Simulation summary

Within DFT (PBEsol), Al₃V₃N₈ (Pm) is found to have a shortest distance from V to its first shell of neighbours of 1.714 Å and a longest distance from V to its first shell of neighbours of 2.121 Å.
Within DFT-LDA, TaVF (Cm) is found to have a shortest distance from V to its first shell of neighbours of 2.031 Å and a longest distance from V to its first shell of neighbours of 2.169 Å.
ScVAs3I3 (Pm) was studied in PBE+D3(BJ), where its shortest distance from V to its first shell of neighbours equals 2.589 Å and its longest distance from V to its first shell of neighbours equals 2.944 Å.
TiVO₄ (Pc) was studied in DFT (PBE), where its shortest distance from V to its first shell of neighbours equals 1.844 Å and its longest distance from V to its first shell of neighbours equals 2.040 Å.
CrVTe₄ (P2/m) was studied in rev-vdW-DF2, where its shortest distance from V to its first shell of neighbours equals 2.698 Å and its longest distance from V to its first shell of neighbours equals 2.707 Å.
Within DFT (PBE), copper divanadate (C2/m) is found to have a shortest distance from V to its first shell of neighbours of 1.686 Å and a longest distance from V to its first shell of neighbours of 1.786 Å.
V3Co4NiSi4 (Pm) was studied in DFT (PBE), where its shortest distance from V to its first shell of neighbours equals 2.511 Å and its longest distance from V to its first shell of neighbours equals 3.129 Å.